C6N2Se2S2Cl2 (P21/c) | r²SCAN+rVV10 | formation energy: 0.19 eV per atom